amorphous In2O3, In atom (neighbours O at 2.08, 2.13, 2.15, 2.18 and 2.20 Å; nearest metal In at 3.25 Å; 2.57 Å from the defect) at interstitial H (charge +1; as a hydroxyl; nearest metals In at 2.6 Å, In at 2.6 Å, In at 2.7 Å, In at 3.1 Å and In at 3.3 Å) / HSE06 on r²SCAN geometries (remark: such values missed their lab check, which had only other elements; a learned potential made the glass) / ¹¹⁵In nuclear quadrupole coupling constant (C_Q) 295 MHz / quadrupolar asymmetry parameter η_Q 0.35
interstitial H near the interface of Al2O3 on GaN(0001), 3.7 Å into the amorphous Al2O3 from interface 1, the Ga face, (0001), of GaN against Al2O3, bonded to 1 O at charge +1, bonded to 1 Al at charge -1 / HSE06 (remark: one site in one model; one charge is only metastable; its depth differs with its charge; this method missed its lab check; includes rebonding) / total mass-weighted displacement, +1/0 5.7 amu^½ Å
Ca-doped SrTiO3 perovskite (4 Ca replacing Sr per 8 f.u.), epitaxial (110) film, in-plane biaxial strain of -2%, single quasirandom supercell in space group Pm, a ≤ b in pseudocubic notation / PBEsol (remark: the same calculation in r2SCAN+rVV10 missed its lab check; the perovskite cell's tilts and polarity may come from its cation order; for one orientation of the dopants; the cell is polar, so this may be a frozen ferroelectric's response; r2SCAN+rVV10 missed a lab check of how strain shifts anatase's soft mode; omits the quantum motion that keeps real SrTiO3 non-polar) / ω_soft (E ∥ a) 58 cm⁻¹ / soft-mode wavenumber along b 58 cm⁻¹ / frequency of the soft mode polarized along c 106 cm⁻¹ / a-axis soft-mode contribution normalized to the a-axis ionic dielectric constant 0.25 / b-axis soft-mode contribution normalized to the b-axis ionic dielectric constant 0.13 / ratio of the soft-mode dielectric strength to the ionic permittivity along c 0.15
β-ZrF4 (-111) surface, reaction Zr(CO)* + 4 F* → Zr vacancy + ZrF4(CO)(g) at a top Zr atom (originally bonded to 6 F), 1.80 nm² surface cell / ωB97M-V//r²SCAN+rVV10 (remark: not checked against measurements) / etch product desorption energy 2.65 eV
the reaction NH3* + O* → NH2* + OH* on Ru/Si-terminated CsCl-type RuSi(110) / RPBE//rev-vdW-DF2 / activation energy relative to the separately adsorbed reactants 0.78 eV
the reaction cyclo[C(CH3)(SiH2)CHCHCHCH]* → (MeCp)* + SiH2* on Sc/Si-terminated ScSi(010) (axes c < a < b) / rev-vdW-DF2 (remark: not checked against measurements; the program warned about an electronic state) / ΔE of reaction with adsorbates at infinite separation -1.25 eV
gaseous HfF4(NHMe2), name: (dimethylamine)tetrafluorohafnium / ωB97M-V//ωB97X-D3(BJ) (remark: the ion is at best metastable) / Hf 5d character of the excess-electron orbital in the relaxed anion 37 % / Hf 6s character of the excess-electron orbital in the relaxed anion 29 % / F 2p character of the excess-electron orbital in the relaxed anion 4 % / contribution from outside the free atoms' occupied shells to the extra electron's orbital in the optimised anion 23 % / root-mean-square (RMS) radius of the orbital occupied by the extra electron in the geometry-optimized anion 2.4 Å
amorphous In-Ga-Zn oxide (In:Ga:Zn = 4:2:3), O atom (bonded to 2 In, 1 Ga and 1 Zn; 3.35 Å from the defect) at interstitial H (charge -1; as H on metal; nearest metals Zn at 1.7 Å, Zn at 1.8 Å, In at 2.4 Å, In at 3.2 Å and Ga at 3.2 Å) / LAK on r²SCAN geometries (remark: such values missed their lab check; a learned potential made the glass; usually not the lowest form at this charge; includes a lasting rearrangement of the glass) / ¹⁷O quadrupolar coupling constant C_Q -3.53 MHz
the reaction HCHO* → CH2* + O* on Ir(111) / RPBE//rev-vdW-DF2 / E_a from the adsorbed reactant 0.98 eV / transition-state energy relative to the gas-phase reactant 0.71 eV
Ge, hydrogen-phosphorus pair (H_i–P_Ge), at the measured lattice, charge 0, C3v symmetry, local vibrational mode: the 3rd highest of 4, 2-fold degenerate / HSE06 (remark: the structure may be metastable in r2SCAN) / harmonic frequency calculated in the 64-atom host supercell with one k-point 342 cm⁻¹
MoCp(CO)2 adsorbed on Mo(321) / optB88-vdW//rev-vdW-DF2 (remark: the same calculation in rev-vdW-DF2 missed its lab check) / formation energy (reference phases: Mo(s), CH4(g), H2O(g), H2(g)) 4.72 eV
CH3CCH* + O* → CH2CCH* + OH* on W(110) / rev-vdW-DF2 (remark: this method missed its lab check) / activation energy relative to the separately adsorbed reactants 1.71 eV
amorphous SiO2 bearing 4.1 fluorine atoms per square nanometer, reaction SiMe3(NMe2) → SiMe3* + NMe2* (opening one of the surface's Si-O bonds; SiMe3(NMe2) = (dimethylamino)trimethylsilane), lateral cell area 1.45 nm², under 10 Pa of gas / transition-state theory on ωB97M-V//r²SCAN+rVV10 (remark: r2SCAN+rVV10 missed its lab check on sticking probabilities; an unconfirmed saddle; one patch of a glass that a learned potential made; the slab has a lower form; with estimated vibrations) / log10 of net reaction events per site per second at 150 °C, disregarding competing reactions -8.2 / log10 of net reaction events per site per second at 250 °C, disregarding competing reactions -7.3 / log10 of net reaction events per site per second at 350 °C, disregarding competing reactions -6.7 / log10 of net reaction events per site per second at 450 °C, disregarding competing reactions -6.7
the aqueous half-reaction [Sn(H2O)6]⁴⁺ + 2 e⁻ ⇌ [Sn(H2O)5]²⁺ + H2O / ωB97M-V/SMD//B3LYP-D4 with 12 explicit outer waters plus a DLPNO-CCSD(T) correction found without them (remark: the method's mean absolute error on like measurements is 0.09 V) / standard electrode potential vs SHE 0.43 V
ZrO2 + 12.5 at.% Ge (cation basis), orthorhombic Pbca, antipolar, fully relaxed, single Zr28Ge4O64 SQS / r²SCAN (remark: not checked against measurements) / shortest cell edge in the pseudocubic setting 5.035 Å / middle pseudocubic lattice parameter 5.089 Å / longest edge of the pseudocubic cell 5.224 Å
gaseous TaF4Cl⁺, doublet, cation of: chlorotetrafluorotantalum / ωB97X-D3(BJ) / shortest Ta–F bond length (central atom to ligand) 1.808 Å / largest Ta–F separation between centre and ligand 1.824 Å / interatomic distance d(Ta-Cl) 2.733 Å / narrowest Cl–Ta–F angle 75 ° / widest Cl–Ta–F angle 176 ° / smallest F–Ta–F bond angle 100 °